Task: estimate the r2SCAN+rVV10 result for the reaction Si-N + H2S → Si-SH + H-N of one molecule with one Si-N bond in amorphous SiOCN network in which 11% of the atoms are hydrogen (simulation cell Si$_{40}$O$_{40}$N$_{18}$C$_{10}$H$_{14}$) (at one 1.72 Å bond picked for a low transition state, with the attacked Si bonded to 1 O and 3 N, and the leaving N to 1 H and 2 Si at angles of 116° and 116° to the bond, in the product) (remark: the glass is a bond-switching model; the attacked bond doesn't fully break).
Answer: distance from the attacked Si to the leaving N 1.93 Å, distance from the attacked Si to the molecule's S 2.31 Å, distance from the molecule's S to the transferred H 2.45 Å and distance from the leaving N to the transferred H 1.03 Å